Computed values

O vacancy near the interface of HfO2/SiO2 on Si(001) (model 2), 2.6 Å into the amorphous SiO2 from interface 1, the upper (001) face of Si against SiO2, total charge 0, reaction: Si-Si + H2O → Si-OH + H-Si by RPBE + transition-state theory with a kT/h prefactor (remark: one path at one site in one model; may include a change elsewhere in the stack; not checked against measurements) => log10 of the zero-point-corrected forward rate per second (at 125 °C) 0.8, log10 of the zero-point-corrected forward rate per second (at 400 °C) 6.0, log10 of the zero-point-corrected reverse rate per second (at 125 °C) -29.5, log10 of the zero-point-corrected reverse rate per second (at 400 °C) -12.0